DD-PBE0 gives N occupying the oxygen site in underdense a-InGaZnO4 (ρ = 5.24 g cm⁻³) (at the oxygen site bound to gallium at 1.86 and 1.90 Å and to zinc at 2.03 and 2.27 Å prior to defect formation) (remark: a learned potential made the glass; not checked against measurements, and a related check on crystals missed; one site in one model; includes a lasting rearrangement of the glass) a transition level (+/−) below E_c of 2.00 eV and a transition level (+/−) above E_v of 1.73 eV.